When BaCuScTe3 (Cmcm, No. 63) is calculated with r2SCAN+rVV10, the mean atomic volume is 29.0 A^3/atom.